Simulation summary

[DFT-r2SCAN] HfRhGe (space group #62): D_calc = 11.99 g/cc, ΔE vs. competing phases = -82 meV per atom, E_coh per atom = 6.16 eV atom⁻¹, density of states at the Fermi level = 0.64 per eV per atom